Simulation summary

triclinic AgAu<sub>2</sub>F<sub>12</sub> in P-1 by HSE06 => calculated bandgap in the monolayer limit 2.50 eV